Calculated properties

| formula | system | functional | remark | result |
|---|---|---|---|---|
| α-Al2O3 (surface orientation (1-102), no adsorbates) | ordered monolayer of the amine C12H27N (R-NH2 → RNH2*, R = dodecyl) | r²SCAN+rVV10 on rev-vdW-DF2 geometries | not checked against measurements; a small difference, which magnifies errors | reaction energy ΔEr per molecule inserted into the monolayer (from 2.74 to 4.11 molecules/nm², negative if downhill) -3.0 eV |
| the aqueous conversion of [Sr(SO4)(OH)(H2O)5]⁻ (dodecahedral, singlet, ligand bound by 2 sulfuryl O) to [Sr(SO4)(OH)(H2O)5]⁻ (square antiprismatic, singlet, ligand bound by 2 sulfuryl O) | ligand, in any protonation state: sulfate | ωB97M-V/SMD//B3LYP-D4 with 12 explicit outer waters and a learned potential's vibrations | not checked against measurements; unsure by about 10 kJ/mol | standard Gibbs free energy change at 25 °C 3.0 kJ/mol |